Simulation summary

At the r²SCAN level, Hf₃ZrNb₂N₆ in P6̄m2 shows a cell parameter a of 3.084 Å, a c of 16.52 Å, a ρ of 10.94 g/cm³ and an average nearest-neighbour interatomic distance of 2.236 Å.

At the r²SCAN level, Mg₂TiSnO₆ in R3 shows a ΔEf of -2.75 eV per atom.

According to PET-MAD-S 1.6+D3(BJ) (machine-learned potential), SrThBr₆ in C2/m (on the lattice of CaThBr6) (remark: without LO-TO splitting) has an ω_max(Γ) of 204 cm-1.

According to PBEsol, KInS₂ in I4̄m2 (remark: without LO-TO splitting) has an ω_max(Γ) of 297 cm-1.

At the PBEsol level, Zr₂RuSi₂ in Immm (+1% uniaxial strain along [001]) shows a minimum optical phonon frequency ω_min at the Γ point (imaginary modes negative) of 144.9 cm-1.

At the HSE06 level, LiInAs in P3̄m1 (on the lattice of LiInP) shows a computed smallest direct gap of 1.135 eV.

According to r²SCAN, BeSe in P4₂/mnm (+2% uniaxial strain along [001]) has an average lateral strain of -0.521 %.

At the PET-OMat-S (machine-learned potential) level, wurtzite MgTe in P63mc (+3% shear strain between [11-20] and [0001]) shows a strain-induced change in total energy of 1.024 meV atom⁻¹ and a stress in shear of 0.319 GPa.

At the PBEsol level, In3GaAsPSb2 in Cm (-1.5% biaxial strain in the (001) plane) (remark: without LO-TO splitting) shows an ω_max(Γ) of 338 cm-1.

At the PBEsol level, Ta₂NbSb in Ama2 shows a Debye characteristic temperature from elastic data of 332.4 K.

At the PBEsol level, Cs₂NaInCl₄ in P2/m shows a ΔEf of -1.63 eV per atom.

According to r²SCAN, PbSn in Pmma has a ρ of 7.004 g/cm³, an average nearest-neighbour interatomic distance of 2.901 Å, a cell parameter a of 4.754 Å, a b lattice parameter of 4.782 Å, a c of 6.798 Å and a Pb-site bond length averaged over the 4 nearest neighbours of 2.955 Å.

At the r²SCAN level, MgZn5Te6 in P3m1 (+1.6% biaxial strain in the (10-10) plane) shows a c of 21.82 Å, a ρ of 5.152 g/cm³, an average nearest-neighbour interatomic distance of 2.673 Å, a minimum first-shell coordination distance d_min of Zn of 2.663 Å, a longest Zn–neighbour distance in the first coordination sphere of 2.686 Å and a lattice strain perpendicular to the (101̄0) planes of -1.184 %.

According to SCAN, W₂IrCu in I4/mmm (remark: doubtful: it includes the strain energy of another functional's geometry) has a ΔEf of 0.13 eV per atom.

According to r²SCAN+rVV10, PtCuAl in Imm2 has a ΔEf of -0.63 eV per atom.

Experimentally, FePd3 (Cu3Au type, Pm-3m) has an ordered moment of 3.1 μB (for Fe, atomically ordered, neutron diffraction). At the WC level, FePd₃ in R3̄m shows a mean density of states in a window of roughly ±0.4 eV centred on EF of 1.033 states/eV per atom, a spin polarization around the Fermi energy of -51.82 % and a largest local magnetic moment (spin contribution) of 3.314 μB.

At the PBEsol level, Pd4Si3Ge in Pm shows a ΔEf of -0.59 eV per atom.

According to MS0, Hf₂TaC₃ in P3̄m1 has a mean atomic volume of 11.8 Å^3/atom.

At the TM level, In₄NAs₃ in P3m1 (at 3 GPa) shows a mean atomic volume of 23.7 Å^3/atom.

According to PBEsol, HfGeS₂ in R3̄m (remark: without LO-TO splitting) has an ω_max(Γ) of 355 cm-1.

According to HSEsol, HfCu₂ in P6/mmm (+2.25% biaxial strain in the (0001) plane, other dimensions held) (remark: without LO-TO splitting) has an ω_max(Γ) of 208 cm-1.

At the r²SCAN level, Ba2LiAuAs2 in P-6m2 shows a cell parameter a of 4.590 Å, a c of 9.008 Å, a ρ of 6.350 g/cm³, an average nearest-neighbour interatomic distance of 2.924 Å, a minimum first-shell coordination distance d_min of As of 2.650 Å and a longest As–neighbour distance in the first coordination sphere of 2.650 Å.

At the optB86b-vdW level, Mg₃Y₄Al in P4/mmm shows a ΔEf of -0.20 eV per atom.

According to PET-OMat-S (machine-learned potential), K₂SrIn in P4/mmm has a ΔEf of 0.10 eV per atom.